{"formula": "CrMn4Co10Si5", "sg": "No. 166", "xc": "r2SCAN", "distance between the nearest cobalt and silicon atoms [angstrom]": 2.41, "distance between the nearest manganese and cobalt atoms [angstrom]": 2.41, "distance between the nearest chromium and cobalt atoms [angstrom]": 2.42}
{"formula": "Rb2LiAlCl6", "sg": "Fm-3m", "xc": "r2SCAN+rVV10", "average partial charge on rubidium by Bader partitioning [e]": 0.87, "average partial charge on lithium by Bader partitioning [e]": 0.92, "average partial charge on aluminum by Bader partitioning [e]": 2.48, "average partial charge on chlorine by Bader partitioning [e]": -0.86}